Task: estimate the DFT (LDA) result for Sc<sub>2</sub>AgAuSn<sub>2</sub>S<sub>8</sub> in No. 44 (remark: doubtful: it includes the strain energy of another functional's geometry).
Answer: energy of mixing from ScAgSnS4 and ScAuSnS4 in the Imma structure -0.529 meV/atom